DFT results

According to evGW0@r2SCAN, S at the Te position (S(Te)) (site 2 of 7) in triclinic ordered Sn₀.₃₇₅Ge₀.₆₂₅Se₀.₁₂₅Te₀.₈₇₅ (P1) (1 in 14) (remark: doubtful) has a calculated widest gap near the Fermi level of 0.210 eV and a calculated gap between filled and empty levels of 0.210 eV.
At the r2SCAN+D3(BJ) level, a sheet of AsSBr (P21/m) (2 layers) shows a cleavage energy of 0.2 J/m².
According to DFT (PBEsol), neutral H in an interstitial position (Hᵢ) in triclinic Pd₄Au₂Ag (P1) (28-atom cell) has a density of states within about 0.4 eV of the Fermi level of 0.952 states/eV per atom.
At the rVV10 level, Bi at the Te position (Bi(Te)) (site 3 of 8) in trigonal W₂MoVTe₈ (P3m1) (1 in 24) shows a substitution energy of 1.2 eV.
At the HSE06+D3(BJ) level, monoclinic TaSn₂S₃Se₃ (Cm) shows a calculated band gap of 0.0 eV.
According to PET-OMat-S (machine-learned potential), monoclinic CoRhAs₂ (P2₁/m) has a lowest optical phonon at the zone centre (negative if imaginary) of 99.52 cm⁻¹.
According to DFT (r2SCAN), rhombohedral Mo₄C₃ (R3m) has a volume of 11 Å³ per atom.
At the HISS level, monoclinic CaRu₂Ga₅ (C2/m) shows a density of states within about 0.4 eV of the Fermi level of 0.307 states/eV per atom.
According to AM05, Y substituting for La in La2Cu2O5 (Pbam) (1 in 8) has a density of states within about 0.4 eV of the Fermi level of 0.251 states/eV per atom.
At the DFT (r2SCAN) level, the tetragonal Nb₂Cu (100) surface (I4/mcm) (12.5 Å film) shows a work function of 3.7 eV.
According to DFT (r2SCAN), the (010) surface of BeZnS2 (Pmn21) (7.2 Å film) has an electron affinity of 2.7 eV.
At the DFT (r2SCAN) level, Co3N (P6322) shows a density of states within about 0.4 eV of the Fermi level of 0.995 states/eV per atom, a spin polarisation near the Fermi level of -66.58 % and a largest spin moment on one atom of 1.308 μB.